Within r²SCAN, orthorhombic MgNbTi [Cmme] is found to have an EFG Vzz (Mg) of -0.60 ×10²¹ V/m², a ηQ(Mg) of 0.70, a Mg quadrupolar coupling magnitude of 2.89 MHz, a highest NQR transition frequency for Mg of 0.803 MHz, an EFG Vzz (Ti) of -1.71 ×10²¹ V/m² and a ηQ(Ti) of 0.90. rhombohedral HgIrO6Sr2 [R-3] was studied in r²SCAN, where its theoretical direct band gap equals 0.73 eV and its theoretical SOC-corrected band gap equals 0.51 eV. Within r²SCAN, trigonal BaMnO6Pu [P-31c] is found to have an E_form of -2.61 eV/atom. Within r²SCAN, TaRe3Be8 [P3m1] is found to have a maximum ρλ over the transport axes of 18.9 ×10⁻¹⁶ Ω m². Ba3Au2In4 [C2/m] was studied in r²SCAN, where its wavelength at the reflectance minimum equals 460 nm and its reflectance at the dip equals 46 %. rhombohedral Au8Ca3Pd [R3m] was studied in r²SCAN, where its maximum ρλ over the transport axes equals 17.9 ×10⁻¹⁶ Ω m². orthorhombic Cs3KSe4 [Immm] was studied in r2SCAN + SOC, where its hole-band spin splitting equals 0.00 meV, its linear-in-k valence-band spin-splitting parameter equals 0.00 eV Å, its spin splitting ΔCB equals 0.00 meV and its conduction band spin splitting parameter αc equals 0.00 eV Å. tetragonal PdSc4Zn3 [P4/mmm] was studied in r²SCAN, where its Sc-3d N(EF) per eV per Sc atom equals 1.03, its Pd-4d N(EF) per eV per Pd atom equals 0.16 and its Zn-3d N(EF) per eV per Zn atom equals 0.020. trigonal AsCHfTi [P-3m1] was studied in r²SCAN, where its plasma frequency equals 4.02 eV, its vF,rms equals 3.76 ×10⁵ m/s, its electrical resistivity times electron MFP equals 12.2 ×10⁻¹⁶ Ω m², its lowest plasma frequency ωp equals 2.58 eV, its largest principal plasma frequency equals 4.58 eV and its ρλ along the most favorable axis equals 9.56 ×10⁻¹⁶ Ω m². tetragonal Ba5Pb3 [I4/mcm] was studied in r²SCAN, where its imaginary part of the interband dielectric function at 0.5 eV equals 8.5, its imaginary part of the interband dielectric function at 0.75 eV equals 11, its imaginary part of the interband dielectric function at 1 eV equals 13, its imaginary part of the interband dielectric function at 1.25 eV equals 12, its imaginary part of the interband dielectric function at 1.5 eV equals 16 and its imaginary part of the interband dielectric function at 2 eV equals 18. Within r²SCAN, tetragonal CoCuSb [P4/nmm] is found to have an imaginary part of the interband dielectric function at 0.5 eV of 33, an imaginary part of the interband dielectric function at 0.75 eV of 29, an imaginary part of the interband dielectric function at 1 eV of 31, an imaginary part of the interband dielectric function at 1.25 eV of 19, an imaginary part of the interband dielectric function at 1.5 eV of 18 and an imaginary part of the interband dielectric function at 2 eV of 15. tetragonal Ga2LaRuZn [P4/mmm] was studied in r²SCAN, where its La-5d N(EF) per eV per La atom equals 1.20, its La-4f N(EF) per eV per La atom equals 0.089, its Ru-4d N(EF) per eV per Ru atom equals 0.76, its Zn-3d N(EF) per eV per Zn atom equals 0.013, its Ga-4s N(EF) per eV per Ga atom equals 0.008 and its Ga-4p N(EF) per eV per Ga atom equals 0.22.